First-principles data

Formula & Symmetry & System & Theory & Surface energy averaged over both terminations [J/m2] & Mean direction-averaged surface stress (tensile positive) [N/m] \\
\hline
tetragonal Fe5B3(101) slab & I4/mcm, tetragonal & terminated by B over Fe, B and Fe and, on the other side, terminated by Fe over B and Fe & r2SCAN & 2.80 & 2.9 \\